First-principles data

LiTa2S6 in P-31m was studied in r²SCAN+D4, where its ρ equals 5.17 g/cm^3, its E_hull (compound itself excluded from the hull) equals 115 meV atom⁻¹ and its density of states at the Fermi energy equals 0.58 per eV per atom.
Within r²SCAN+U, olivine MgMnGeO4 is found to have a ρ of 4.40 g/cm^3 and an E_hull (compound itself excluded from the hull) of 4 meV atom⁻¹.
Within r2SCAN meta-GGA, Hf3TaSi4As4 in P4mm is found to have a ρ of 9.07 g/cm^3, an E_hull (compound itself excluded from the hull) of 11 meV atom⁻¹, a cohesive energy of the solid of 5.47 eV atom⁻¹ and a density of states at the Fermi energy of 0.28 per eV per atom.
Within r2SCAN meta-GGA, Ca2Os3Rh in P63/mmc is found to have a ρ of 11.77 g/cm^3, an E_hull (compound itself excluded from the hull) of 84 meV atom⁻¹, a cohesive energy of the solid of 5.71 eV atom⁻¹ and a density of states at the Fermi energy of 0.86 per eV per atom.
K6Tl3Hg10VS20 in C2 was studied in r2SCAN meta-GGA, where its ρ equals 5.25 g/cm^3, its E_hull (compound itself excluded from the hull) equals 33 meV atom⁻¹ and its cohesive energy of the solid equals 2.59 eV atom⁻¹.
Within r²SCAN+U, V4Si3O16 in I-43d is found to have a ρ of 2.08 g/cm^3 and an E_hull (compound itself excluded from the hull) of 49 meV atom⁻¹.
Within r²SCAN+rVV10, HgSn9Se18 in R3m is found to have a ρ of 5.85 g/cm^3 and a cohesive energy of the solid of 3.27 eV atom⁻¹.
Hf2NiAl3 in R-3m was studied in DFT (PBEsol), where its ρ equals 8.65 g/cm^3, its E_hull (compound itself excluded from the hull) equals 19 meV atom⁻¹ and its density of states at the Fermi energy equals 0.77 per eV per atom.
Within r2SCAN meta-GGA, BaCd3S4 in P2/c is found to have a ρ of 4.45 g/cm^3, an E_hull (compound itself excluded from the hull) of 87 meV atom⁻¹ and a cohesive energy of the solid of 3.27 eV atom⁻¹.
Hf2GeTe2 in Pnma was studied in r²SCAN+D4, where its ρ equals 9.58 g/cm^3, its E_hull (compound itself excluded from the hull) equals 276 meV atom⁻¹ and its density of states at the Fermi energy equals 0.16 per eV per atom.
Ni2Pt3 in P-1 was studied in r2SCAN meta-GGA, where its ρ equals 16.94 g/cm^3, its E_hull (compound itself excluded from the hull) equals 47 meV atom⁻¹, its cohesive energy of the solid equals 5.35 eV atom⁻¹ and its density of states at the Fermi energy equals 0.75 per eV per atom.
SrAlSi in P-6m2 was studied in r2SCAN meta-GGA, where its ρ equals 3.17 g/cm^3, its E_hull (compound itself excluded from the hull) equals -36 meV atom⁻¹, its cohesive energy of the solid equals 3.82 eV atom⁻¹ and its density of states at the Fermi energy equals 0.39 per eV per atom.
Within r2SCAN meta-GGA, Zr3ON in R-3 is found to have a ρ of 6.99 g/cm^3, an E_hull (compound itself excluded from the hull) of 38 meV atom⁻¹, a cohesive energy of the solid of 6.89 eV atom⁻¹ and a density of states at the Fermi energy of 0.50 per eV per atom.
In the lab, TiO2 (phase not stated) shows a cohesive energy of 456 kcal/mol (total bonding energy per mole of formula units). In the lab, TiO2 (tetragonal) shows a density of 4.25 g/cm³ (theoretical (fully dense)). titanium(IV) oxide (TiO2) in Pbcn was studied in r2SCAN meta-GGA, where its ρ equals 4.27 g/cm^3, its E_hull (compound itself excluded from the hull) equals 16 meV atom⁻¹ and its cohesive energy of the solid equals 6.77 eV atom⁻¹.
CaPa3N4 in Cmmm (no spin) was studied in r2SCAN meta-GGA, where its ρ equals 10.92 g/cm^3, its cohesive energy of the solid equals 6.71 eV atom⁻¹ and its density of states at the Fermi energy equals 0.70 per eV per atom.
Hf3ZrO8 in P1 was studied in r2SCAN meta-GGA, where its ρ equals 9.00 g/cm^3, its E_hull (compound itself excluded from the hull) equals 0 meV atom⁻¹ and its cohesive energy of the solid equals 7.75 eV atom⁻¹.
Within r2SCAN meta-GGA, Ba2CaH6 in Fm-3m is found to have a ρ of 3.47 g/cm^3, an E_hull (compound itself excluded from the hull) of 192 meV atom⁻¹ and a cohesive energy of the solid of 2.70 eV atom⁻¹.
PrZnAsO in P4/nmm was studied in r2SCAN meta-GGA, where its ρ equals 6.57 g/cm^3 and its E_hull (compound itself excluded from the hull) equals -100 meV atom⁻¹.
Cs11La13N2S23 in Pm was studied in r2SCAN meta-GGA, where its ρ equals 4.36 g/cm^3, its E_hull (compound itself excluded from the hull) equals 31 meV atom⁻¹ and its cohesive energy of the solid equals 4.88 eV atom⁻¹.
LiV7O16 in Pm was studied in r2SCAN meta-GGA, where its ρ equals 3.80 g/cm^3, its E_hull (compound itself excluded from the hull) equals 38 meV atom⁻¹, its cohesive energy of the solid equals 5.87 eV atom⁻¹ and its density of states at the Fermi energy equals 0.16 per eV per atom.
RbLiCeO3 in Cmcm was studied in r2SCAN meta-GGA, where its ρ equals 4.74 g/cm^3, its E_hull (compound itself excluded from the hull) equals -7 meV atom⁻¹ and its cohesive energy of the solid equals 5.19 eV atom⁻¹.
Hf16Ta2CdGa4C12Bi4 in P2/m was studied in r²SCAN+rVV10, where its ρ equals 11.52 g/cm^3, its E_hull (compound itself excluded from the hull) equals 21 meV atom⁻¹, its cohesive energy of the solid equals 6.98 eV atom⁻¹ and its density of states at the Fermi energy equals 0.23 per eV per atom.
Within r2SCAN meta-GGA, Na3La2(BO3)3 in Amm2 is found to have a ρ of 4.09 g/cm^3 and a cohesive energy of the solid of 6.11 eV atom⁻¹.
WTeO6 in R-3 was studied in r2SCAN meta-GGA, where its ρ equals 6.95 g/cm^3, its E_hull (compound itself excluded from the hull) equals 22 meV atom⁻¹ and its cohesive energy of the solid equals 5.01 eV atom⁻¹.
Tl3Nb2Se4 in R-3m was studied in r²SCAN+rVV10, where its ρ equals 8.23 g/cm^3, its E_hull (compound itself excluded from the hull) equals 46 meV atom⁻¹, its cohesive energy of the solid equals 4.22 eV atom⁻¹ and its density of states at the Fermi energy equals 0.43 per eV per atom.
Experiment gives Zr3N4 (phase not stated) a density of 5.9 g/cm³. Zr3N4 in Cmmm was studied in r2SCAN meta-GGA, where its ρ equals 5.80 g/cm^3, its E_hull (compound itself excluded from the hull) equals 228 meV atom⁻¹, its cohesive energy of the solid equals 6.75 eV atom⁻¹ and its density of states at the Fermi energy equals 0.20 per eV per atom.
Ca3Sc8In3S16 in R-3m was studied in r²SCAN+rVV10, where its ρ equals 3.33 g/cm^3, its E_hull (compound itself excluded from the hull) equals 49 meV atom⁻¹, its cohesive energy of the solid equals 5.23 eV atom⁻¹ and its density of states at the Fermi energy equals 0.20 per eV per atom.
RuOs3 in Pmmn was studied in r2SCAN meta-GGA, where its ρ equals 20.10 g/cm^3, its E_hull (compound itself excluded from the hull) equals 0 meV atom⁻¹, its cohesive energy of the solid equals 7.61 eV atom⁻¹ and its density of states at the Fermi energy equals 0.60 per eV per atom.
Cu3TaO4 in C2/c (no spin) was studied in r²SCAN+U+rVV10, where its ρ equals 7.56 g/cm^3.
HgCdSeS in I212121 was studied in r²SCAN+rVV10, where its ρ equals 6.53 g/cm^3, its E_hull (compound itself excluded from the hull) equals 41 meV atom⁻¹ and its cohesive energy of the solid equals 2.44 eV atom⁻¹.
Within r2SCAN meta-GGA, La2CdAs2P2 in P-1 is found to have a ρ of 5.62 g/cm^3 and a cohesive energy of the solid of 4.11 eV atom⁻¹.
Within r2SCAN meta-GGA, Sr2CoAlO5 in Ima2 is found to have a ρ of 4.86 g/cm^3, an E_hull (compound itself excluded from the hull) of 37 meV atom⁻¹ and a cohesive energy of the solid of 5.56 eV atom⁻¹.